[r2SCAN+rVV10, fully quasi-harmonic] Ag2ZnBr4 [Fd-3m]: r2SCAN full-QHA average linear CTE at 300 K = 16.1 ×10⁻⁶ K⁻¹
[r2SCAN] triclinic Na7AuSc6O14 (sodium gold scandium oxide) [P-1]: r2SCAN full-QHA average linear CTE at 300 K = 15.1 ×10⁻⁶ K⁻¹, fraction of the positive contribution to thermal expansion canceled by modes with negative Grüneisen parameters at 300 K (r2SCAN) = 0.0 %